Calculated properties

| Crystal | Case | Functional | Remark | Result |
|---|---|---|---|---|
| fourth intermediate in the aqueous cleavage of the Si-N bond of Si(NH2)3-N(SiH3)2 (a cluster model of silicon nitride) by H2SO4 | 3 further explicit waters, etchant at 1 mol/L, its parts already together, associative path; at this point: adduct | ωB97M-V/SMD//B3LYP-D4 | - | bond order (Wiberg) of the Si–N linkage to the departing fragment 0.63; IAO partial charge of the central Si 1.71 e; IAO partial charge of the leaving nitrogen atom -1.32 e |
| the Ru adatom on Al/Ru-terminated Os2Al3-type Ru2Al3(103) | ideal cut, lowest-energy termination | PBEsol | not checked against measurements; uses lower magnetic states in which it wasn't relaxed | effective energy of formation at 300 °C with respect to the bulk stoichiometric crystal 1.08 eV |